First-principles data

PBEsol+DMFT predicts that TiW3 [C2/m, No. 12] has a theoretical band gap of 0.00 eV.
DFT-HSE06 gives Co2Si [Fm-3m, No. 225] (biaxial ε∥ = -1%, (001) plane) a density of states within about 0.2 eV of the Fermi level of 0.210 states/eV per atom, a spin polarisation near the Fermi level of 39.05 % and a largest spin moment on one atom of 1.370 μB.
DFT-HSE06 gives RbK2InCl4 [P2/m, No. 10] a theoretical smallest direct gap of 4.409 eV.
HISS+SOC predicts that ordered ZnSe0.5Te0.5 [P3m1, No. 156] has a theoretical band gap of 1.51 eV. In experiments on ZnSe0.5Te0.5 (alloy, F-43m), the band gap is 2.12 eV.
r2SCAN+rVV10 gives Hf2NiIr [Fm-3m, No. 225] (remark: doubtful) a mean Fermi velocity of 4.597 10⁵ m/s.
DFT-r2SCAN predicts that MgBeZn2Se4 [R3m, No. 160] (fixed MgBeZn2S4 cell) (remark: without LO-TO splitting) has a highest zone-center phonon of 602 cm-1.
PET-OMat-S (machine-learned potential) predicts that Nb2Co [I4/mcm, No. 140] has a lowest optical phonon at the zone centre (negative if imaginary) of 134.3 cm⁻¹.
DFT-HSE06 predicts that CaRh2B2 [Fddd, No. 70] (remark: doubtful: it includes the strain energy of another functional's geometry) has a formation energy of -0.74 eV/atom.